Simulation summary

In/GaN(10$\bar{1}$0) (single adatom, bare surface)
functional: PBEsol
remark: the same calculation in r2SCAN+rVV10 missed its lab check on metal adatoms
E$_{b}$ of the adatom relative to the free atom (negative = bound): -2.144 eV

amorphous ternary oxide containing gallium and zinc in a mole ratio of 5 to 1, O atom (bonded to 3 Ga; 3.58 Å from the defect) at an O vacancy holding one H (charge +1; as H on metal; the missing O was bonded to 3 Ga; nearest metals Ga at 1.6 Å, Ga at 1.9 Å, Ga at 3.0 Å, Ga at 3.2 Å and Ga at 3.6 Å)
functional: HSE06 on r²SCAN geometries
remark: such values missed their lab check; a learned potential made the glass; includes a lasting rearrangement of the glass; the sign means little, as η is near 1
¹⁷O C_Q: 5.22 MHz

V2N (P-31m), Fe on V's site, rich limits set by the pure elements or spontaneous vacancies, ignoring other compounds
functional: PBEsol on r²SCAN geometries
remark: not checked against measurements
heat of solution of bulk iron at the V-rich limit: 1.70 eV
heat of solution of bulk iron at the N-rich limit: 0.01 eV

interstitial H near the interface of amorphous Al2O3 on ZnO(11-20), depth of 1.9 Å in amorphous Al$_{2}$O$_{3}$ from interface 1, 1 O neighbor(s) in charge state +1, 1 Al neighbor(s) in charge state -1
functional: TASK
remark: one site in one model; shallow levels aren't counted
stable charge state q for E$_{F}$ anywhere in the ZnO band gap: 1 e

substitutional W on Cu sites at the (112)[1$\bar{1}$0] symmetric tilt grain boundary of θ-phase CuAl$_{2}$, 0.83 nm² per solute atom
functional: RPBE
remark: not checked against measurements; the fracture surfaces are metastable
Δ(2γ_int) per solute atom in the Rice-Wang model, solute in the as-cleaved position (negative = embrittling): 1.00 eV

niobium (Im$\bar{3}$m), freestanding NW (wire axis ∥ [100], D = 0.46 nm), 3 atoms per period
functional: r²SCAN
remark: magnetic here, unlike the bulk, perhaps spuriously
mean bond-length relaxation (d$_{relaxed}$ − d$_{ideal}$)/d$_{ideal}$ from the ideal cut: -7.3 %
maximum wire width measured from nucleus to nucleus: 2.4 Å

the aqueous cleavage of the Si-N bond of Si(NH2)(OH)2-NHSiH3 (a cluster model of silicon nitride) by HF2⁻ with NH4⁺, 3 further explicit waters, etchant at 1 mol/L, its parts already together, associative path
functional: B3LYP-D4/C-PCM
remark: this method missed its lab check; probably overstates the barrier, as another protonated group would leave first; ωB97M-V's Si-N barriers are far below those from measured etch rates
increase in Gibbs energy at 25 °C across the pair of points setting the barrier in ωB97M-V: 50.7 kJ/mol

one Sc interstitial in FSG (SiOF) with 7% F, charge state 0, ground-state site in each structural model, averaged over models
functional: PBEsol on r²SCAN geometries
remark: not checked against measurements; the glass is a bond-switching model
insertion energy relative to bulk Sc: 1.03 eV
solution energy with a gas-phase Sc atom as reference: -3.50 eV

aqueous conversion of [Hf(C3H6NO3)(OH)3(H2O)] (distorted octahedral, singlet, ligand bound by 1 alcohol O and 1 carboxyl O, protonated at amine N) to [Hf(C3H7NO3)(OH)4(H2O)] (octahedral, singlet, ligand bound by 1 carboxyl O, protonated at alcohol O and amine N), balanced by liquid water; ligand, in any protonation state: L-serinate
functional: LC-ωPBE-D3(BJ)/SMD//B3LYP-D4 with no outer waters
remark: not checked against measurements
Gibbs energy change under standard-state conditions at 25 °C: 15.3 kJ/mol

TiB2 (P6/mmm), Fe migration by the interstitial mechanism
functional: optB86b-vdW on r²SCAN geometries
remark: not checked against measurements; may not be converged with the cell's size
dissolution energy of Fe at the rate-limiting saddle point (reference: bulk iron): 7.58 eV

amorphous ternary oxide containing indium and zinc in a mole ratio of 1 to 5, In atom (bonded to 5 O; 3.67 Å from the defect) at an O vacancy (charge 0; the missing O was bonded to 2 In and 2 Zn; nearest metals In at 1.2 Å, Zn at 2.0 Å, In at 2.5 Å, Zn at 2.7 Å and Zn at 3.6 Å)
functional: HSE06 on r²SCAN geometries
remark: such values missed their lab check, which had only other elements; a learned potential made the glass
C_Q (e²qQ/h) of ¹¹⁵In: 350 MHz

interstitial O at the metastable form of the coincidence interface of Si-terminated NiSi2(111) with N-terminated TiN(111), interfacial solute density of one atom per 0.88 nm², 7:12 surface cells in coincidence at 10.9°, TiN side strained by -2.8% and -2.8%
functional: r²SCAN
remark: not checked against measurements; an idealized interface, with no sites tried inside the TiN; the clean interface may be only metastable; the fracture surfaces are metastable; a lower, rearranged form on a fracture surface isn't counted; the conductor would break within itself first
E$_{seg}$^FS, interstitial solute from bulk NiSi$_{2}$ to the NiSi$_{2}$ fracture surface (negative = bound): -2.89 eV

bilayer of α-In2Se3-type Al2Se3 (fourfold side down) on α-In2Se3-type Al2Se3 (fourfold side up) in AcBbA CbBaC stacking, stacking sequence read from the bottom up, capital letters denote anions
functional: HSE06 on r²SCAN+rVV10 geometries
remark: not checked against measurements
calculated band-gap energy: 2.30 eV

Na substituting for W in amorphous W$_{36}$Si$_{14}$N$_{50}$, averaged over sites
functional: r²SCAN
remark: a learned potential made the glass
Q$_{B}$(Na): 0.81 e
atomic volume of Na from Bader analysis: 7.0 Å3
local magnetic moment of Na: 0 μ_B
first-neighbour distance of the Na atom: 2.19 Å

gas-phase oxidative addition Rh(EtCp)(CO) + CH3OH → RhH(CH3O)(EtCp)(CO)
functional: r²SCAN-D4//ωB97X-D3(BJ)
remark: the same calculation in ωB97M-V missed its lab check on activation energies
H(TS) − H(separated reactants) at 298 K on the singlet (S = 0) surface: -28.1 kJ/mol

monoclinic ZrO2 (P21/c), Nb on Zr's site next to Si on Zr's site, charge +1, C1 symmetry
functional: HSE06 at r²SCAN's lattice
average Si–O bond length over 3 bonds to the defect Si: 1.657 Å

crystalline germanium (Fd-3m) with 3.4×10²⁰ cm⁻³ of beryllium impurities occupying 0.781% of the lattice sites, periodic array of neutral dopants, at the undoped r2SCAN lattice, conduction band edge taken at L
functional: r²SCAN
remark: the same calculation in HSE06 missed its lab check
SOC-induced change in optical effective mass (undoped host, rigid bands, same hole concentration): 14 %

O_i defect in amorphous In-Ga-Zn oxide, cation ratio In:Ga:Zn = 5:1:6, at a site where it rests at charge 0 as a peroxide ion, with O bonded to In at 2.17 Å, Zn at 2.21 Å, In at 2.55 Å, and O bonded to In at 2.13 Å, In at 2.38 Å, In at 2.41 Å
functional: r²SCAN
remark: a learned potential made the glass; not checked against measurements, and a related check on crystals missed; a single hole may be bound too weakly; one site in one model; a lower form of another sort isn't counted
effective correlation energy U: -0.54 eV

Mo(110), with half a layer of O in threefold hollows (2×1), one impact of a neutral 15 eV Ar atom, incident along the normal, aimed at a point 0.1 Å from the middle of the widest gap between the top atoms, on a line that passes 1.57 Å from Mo 0.1 Å below the top and 1.60 Å from Mo 0.1 Å below the top, slab at 0 K, at the moment of the greatest force on the projectile
functional: r²SCAN+rVV10 on r²SCAN geometries
remark: not checked against measurements; one trajectory, not a mean
PE vs. resting slab + distant projectile: 10.17 eV

titanium trialuminide (I4/mmm), randomly distributed Ti_Al substitutional defects, D0_22, concentration 6.2/100 of all sites, i.e. 8% of the Al sublattice, initialized ferromagnetically, frozen ions, orientationally averaged
functional: PBEsol + Kubo-Greenwood
remark: relaxed without spin
residual resistivity ρ_↑ of the spin channel parallel to the initial magnetic moments: 280 μΩ-cm
spin-down residual resistivity (spin antiparallel to the initial moments): 280 μΩ-cm

hexafluoroacetylacetone (enol) adsorbed on bare β-Si3N4(0001), coverage 0.67 per nm², intact
functional: r²SCAN+rVV10
remark: the surface is metastable, as it has a lower form; at best metastable, as a reacted form is lower in r2SCAN+rVV10
adsorbate charge state from Bader charge analysis (net charge, electron gain negative): -1.04 e
VL shift upon adsorption: -0.04 eV

SiO$_{2}$ (amorphous, dried, strained and exposed Si, free OH: 1.4/nm²), C atom (bonded to 2 H and 2 C; C-C 1.51 to 1.52 Å) of intact adsorbed (benzene)(1,3-cyclohexadiene)ruthenium, θ = 0.69 nm⁻²
functional: r²SCAN on r²SCAN+rVV10 geometries
remark: one small patch, and a learned potential made the glass; the surface is metastable, as it has a lower form
C Bader charge (ground state): 0.07 e
atoms-in-molecules (AIM) charge on C with the core vacancy present and its charge counted: -1.06 e
adsorbate Bader electron gain in the core-hole state (overstates charge transfer): 0.09

diamond (carbon), substitutional Os, spin-1/2 center with net charge +1 and nearly D$_{2d}$ geometry
functional: DD-PBE0 on HSE06 geometries
spin population summed over all C atoms: 0.29 electrons
spin population summed over all Os atoms: 0.71 electrons

H-passivated GaP(001) with a 2×2 reconstruction, neutral Ge atom on Ga's site, dimers with one H each, 1.18 nm² simulation cell
functional: r²SCAN+rVV10
mean Ge–host bond length with Ge one atomic layer below the topmost layer: 2.46 Å
fourth-layer mean Ge–host bond length: 2.47 Å
average Ge–host bond length for Ge in the sixth atomic layer: 2.41 Å
mean length of the Ge atom's bonds to the host (in the eighth atomic layer): 2.42 Å
mean length of the Ge atom's bonds to the host (in the tenth atomic layer): 2.41 Å

zincblende GeSi, defect pair of a missing Ge atom and P replacing Si, ordered alloy, total magnetic moment 0 μB for q = -1 and 1 μB for q = -2
functional: r²SCAN
remark: the same atoms are lower as another defect; one charge would lose its carrier to a band
ΔQ (-1/-2): 2.26 amu^½ Å
peak atomic displacement for the -1/-2 charge-state pair: 0.18 Å

Re (P63/mmc), V on Re's site at the I2 stacking fault on (0001)
functional: RPBE on r²SCAN geometries
remark: not checked against measurements
segregation energy at the site closest to the fault plane (negative = bound): -0.323 eV

Li-B codoped zincblende ZnO with 4.17% and 4.17% of the cations replaced, respectively, 0 GPa, Zn$_{44}$Li$_{2}$B$_{2}$O$_{48}$ quasirandom supercell, single configuration
functional: LDA
remark: not checked against measurements
ΔE vs. wurtzite (B4): 15.1 meV per formula unit

C_Si near the SiO$_{2}$/4H-SiC polar-face interfaces (model 3), 0.8 Å into the 4H-SiC from interface 1, the Si face, (0001), of 4H-SiC against SiO2, at a site bonded to 3 C + 1 O, Fermi level at the VBM of 4H-SiC, against graphite and Si
functional: HSE06
remark: one site in one model; its rebonding leaves an atom further out short of a bond; not checked against measurements
defect formation energy in charge state +2: 5.05 eV

baddeleyite-type hafnium oxide, S replacing O, charge +2, at a 3-fold site of O, C1 symmetry, atom: the defect's S, with 1 O and 3 Hf as neighbours
functional: HSE06 at r²SCAN's lattice
Einstein frequency along the stiffest axis (all other atoms fixed): 486 cm^-1

Rh(CH$_{2}$CHCH$_{2}$)(CO)$_{2}$ on H/Rh(111) at an H precoverage of 9.9 atoms/nm², supercell area of 1.01 nm²
functional: rev-vdW-DF2
remark: this method missed its lab check on clean surfaces
chemisorption or physisorption energy (negative if bound): -3.04 eV
ΔΔE_ads vs. clean surface (positive = weaker binding): 0.23 eV

Cl on O's site in amorphous In-Ga-Zn oxide (In:Ga:Zn = 3:2:1), at an O site originally bonded to Ga at 1.88 Å, Ga at 1.89 Å, In at 2.25 Å, In at 2.29 Å, Fermi level at the conduction band minimum, against ½Cl2 and ½O2
functional: r²SCAN
remark: a learned potential made the glass; not checked against measurements; one site in one model; includes a lasting rearrangement of the glass
formation energy in charge state +1: 1.95 eV

otherwise unpassivated InAs(110) surface, reaction SiH3* → SiH2* + H* (decomposition of an adsorbed fragment; the group's H moves to a surface In atom that is two bonds from its site, and its Si atom bonds to a surface As atom that is bonded to its site) at two bonded surface atoms (In-SiH3 and As-H), 1.57 nm² supercell
functional: transition-state theory on HSE06-D3(BJ)//r²SCAN+rVV10
remark: r2SCAN+rVV10 missed its lab check on barriers
log10(k/s⁻¹) at 400 °C: 0.4
log10(k/s⁻¹) at 550 °C: 2.5
log10(k/s⁻¹) at 700 °C: 3.9